Q: What does DFT-r2SCAN give for AlBNP [Pmc21] (-1.5% biaxial strain in the (100) plane)?
A: The lowest zone-centre optic mode frequency (negative when imaginary) is 169.8 cm⁻¹, the κl,avg (300 K) is 68.25 W/(m·K) and the isotropic average of the lattice thermal conductivity tensor at 300 K in the absence of isotopic disorder is 69.04 W/(m·K).